Calculated properties

DFT-PBE gives KLi2AuO2 (P1) an energy relative to the I4mm order of 28.29 meV/atom.
WC predicts that SrLaCuO4 (Cmmm) (remark: doubtful: it includes the strain energy of another functional's geometry) has an energy relative to the I4mm order of -0.448 meV/atom.